Calculated properties

Calculations on the (11-20) ordered Ge₀.₅Sn₀.₅C surface (R3m) (thickness t = 6.8 Å) with PET-MAD-S 1.6 (machine-learned potential) yield a surface energy of 0.80 J/m².
Calculations on neutral Nᵢ in AgAu (R-3m) (cell size N_atoms = 32) with DFT-PBE (remark: doubtful) yield a density of states within about 0.4 eV of the Fermi level of 0.327 states/eV per atom.
With DFT-r2SCAN, we obtain for vanadium on a lattice site (11-fold site) in Ti (P6/mmm) (substituted fraction x = 1/36) a substitution energy of 0.35 eV.
Calculations on a two-dimensional structure of GeSb₄Se₂SnTe₆ with DFT-PBEsol yield a formation energy of -0.14 eV per atom.
Calculations on Al₂Cu₃InO₆ (C2/m) with DFT-HSE06 yield a calculated band gap of 2.76 eV.
With PBE+D3(BJ), we obtain for a two-dimensional structure of alpha-Cl₃Ti (1-layer-thick film) a formation energy of -1.66 eV per atom.
With DFT-r2SCAN, we obtain for InAlO3 (Cm) a formation energy of -2.40 eV per atom.
With PET-OMat-S+D3(BJ) (machine-learned potential), we obtain for neutral S_In in Ga₃InS₂Se₂ (P3m1) (32-atom supercell, referenced to the pure elements) a formation energy of 2.09 eV.
Calculations on vanadium incorporated on the Sn sublattice in HfSe₄Sn (P-3m1) (substituted fraction x = 1/4) with PBE+D3(BJ) yield a lattice constant a of 3.746 Å, a lattice constant c of 11.96 Å, a mean distance from the doped site to its 6 nearest neighbours of 2.536 Å and a change in volume per atom of -3.121 %.
Calculations on the (0 1 0) Mo₃N₂Ti surface (Imm2) (thickness t = 6.3 Å) with DFT-PBEsol yield a surface energy of 2.21 J/m².
Calculations on Mg substituting for Ge in SiGe (R-3m) (1 in 14) with optB88-vdW (remark: doubtful: it includes the strain energy of another functional's geometry) yield a substitution energy of 1.28 eV.
With DFT-PBE, we obtain for the (1 1 0) half-Heusler CoSbTa surface (thickness t = 4.2 Å) a surface energy of 1.29 J/m².